| Compound | Case | Functional | Remark | Result |
|---|---|---|---|---|
| a regular Si-O bond near the interface of amorphous SiO2 on amorphous InGaZnO4 | 0.1 Å into the amorphous InGaZnO4 from interface 2, total charge 0, reaction: Si-O + H2O → Si-OH + H-O | HISS | one path at one site in one model; not checked against measurements | energy of the initial state relative to the neutral site alone and H2O in the gas 0.37 eV; energy of the transition state relative to the neutral site alone and H2O in the gas 1.98 eV |
| V_O near the SiO2/4H-SiC(11-20) interface | 0.0 Å into the amorphous SiO2 from interface 1, total charge 0, reaction: Si-Si + H2O → Si-OH + H-Si | HSE06 | one path at one site in one model; an end point may not be fully relaxed; may include a change elsewhere in the stack; the path dips below its start; not checked against measurements | energy of the initial state relative to the neutral site alone and H2O in the gas 0.52 eV |
| near-interface V_O at Si(001)/SiO2, interface model 2 | 1.4 Å into the Si from interface 1, total charge 0, reaction: Si-Si + H2O → Si-OH + H-Si | RPBE | one path at one site in one model; may include a change elsewhere in the stack; not checked against measurements | energy of the initial state relative to the neutral site alone and H2O in the gas 0.49 eV; energy of the transition state relative to the neutral site alone and H2O in the gas 1.71 eV; energy of the final state relative to the neutral site alone and H2O in the gas 0.56 eV |
| an O vacancy near the interface of GeO2 on Ge(001) | 0.6 Å into the amorphous GeO2 from interface 1, total charge 0, reaction: Ge-Ge + H2O → Ge-OH + H-Ge | r2SCAN+rVV10 | one path at one site in one model; an end point may not be fully relaxed; may include a change elsewhere in the stack; the path dips below its start; not checked against measurements | energy of the initial state relative to the neutral site alone and H2O in the gas -0.30 eV |
| oxygen vacancy (V_O) in the vicinity of the Si4O5N2/Si(001) interface | 4.7 Å into the amorphous Si4O5N2 from interface 1, total charge 0, reaction: among the atoms of Si-Si + H2O, a step that breaks O-H and forms Si-H | HSE06 | one path at one site in one model; may include a change elsewhere in the stack; not checked against measurements | energy of the initial state relative to the neutral site alone and H2O in the gas 0.13 eV; energy of the final state relative to the neutral site alone and H2O in the gas -3.20 eV |
| non-defect In-O bond near the interface of a-InGaZnO4 covered by a-Al2O3 | 3.3 Å into the amorphous InGaZnO4 from interface 2, total charge 0, reaction: In-O + H2O → In-OH + H-O | RPBE | one path at one site in one model; may include a change elsewhere in the stack; not checked against measurements | energy of the initial state relative to the neutral site alone and H2O in the gas 0.55 eV; energy of the transition state relative to the neutral site alone and H2O in the gas 1.16 eV |
| regular Si-O bond near the interface of Al2O3 on Si(001) | 0.0 Å into the Si from interface 1, the upper (001) face of Si against Al2O3, total charge 0, reaction: Si-O + H2O → Si-OH + H-O | HISS | one path at one site in one model; the bonds that change differ from those named; not checked against measurements | energy of the initial state relative to the neutral site alone and H2O in the gas -0.13 eV; energy of the transition state relative to the neutral site alone and H2O in the gas 2.15 eV; energy of the final state relative to the neutral site alone and H2O in the gas 1.13 eV |
| a regular Zn-O bond near the interface of amorphous HfO2 on amorphous InGaZn4O7 | 0.2 Å into the amorphous HfO2 from interface 1, total charge 0, reaction: among the atoms of Zn-O + H2O, a step that breaks O-Hf and O-H and forms Ga-O, Zn-O, Zn-O, O-Hf and O-H | r2SCAN+rVV10 | one path at one site in one model; not checked against measurements | energy of the initial state relative to the neutral site alone and H2O in the gas -0.57 eV |
| O vacancy near the interface of SiO2 on Si0.75Ge0.25(001) at the in-plane lattice constant of Si | 0.1 Å into the amorphous SiO2 from interface 1, total charge 0, reaction: Si-Si + H2O → Si-OH + H-Si | HSE06 | one path at one site in one model; not checked against measurements | energy of the initial state relative to the neutral site alone and H2O in the gas 0.35 eV; energy of the transition state relative to the neutral site alone and H2O in the gas 1.85 eV; energy of the final state relative to the neutral site alone and H2O in the gas -0.83 eV |
| non-defect Ga-O bond near the interface of a-InGa3Zn2O8 covered by a-HfO2 | 2.2 Å into the amorphous InGa3Zn2O8 from interface 1, total charge 0, reaction: Ga-O + H2O → Ga-OH + H-O | r2SCAN+rVV10 | one path at one site in one model; may include a change elsewhere in the stack; not checked against measurements | energy of the initial state relative to the neutral site alone and H2O in the gas -0.40 eV; energy of the transition state relative to the neutral site alone and H2O in the gas 0.14 eV; energy of the final state relative to the neutral site alone and H2O in the gas -0.39 eV |